Computed values

compound; space group; system; functional; result
beta1-AlCu₃; Fm3̄m; -; AM05; "density of states within about 0.2 eV of the Fermi level 0.267 states/eV per atom; mean Fermi velocity 11.72 10⁵ m/s"
CsCl-type MnNi; -; uniaxial strain ∥ [111]: +4.5%, transverse dimensions constant; r2SCAN+SOC; "density of states within about 0.2 eV of the Fermi level 0.512 states/eV per atom; largest spin moment on one atom 3.899 μB; largest orbital moment on one atom, in size 0.049 μB"
rhombohedral Sn₂Cd₂SeTe₃; R3m; -; MS-PBEl; density of states within about 0.2 eV of the Fermi level 0.138 states/eV per atom
orthorhombic Al₄NAs₃; Pmm2; -; PBEsol; density of states within about 0.2 eV of the Fermi level 0.044 states/eV per atom